DFT results

adsorbed cyclo[C(CH(CH3)2)CHCH2C(CH3)CHCH] on the Ru(10-11) surface | rev-vdW-DF2 | Bader net charge Q_ads: -0.38 e | ΔΦ_ads at an area of 1.59 nm² per adsorbate: -0.87 eV | largest harmonic frequency of the adsorbed species: 3058 cm^-1